Simulation summary

Calculations on Al2TiS4 [P-3m1] with r²SCAN+rVV10 (remark: the magnetic order is undecided) yield a magnetic moment of 0.00 μB per atom.
With r²SCAN, we obtain for GdAsO3 [P6_3/mmc] a magnetic moment of 0.00 μB per atom.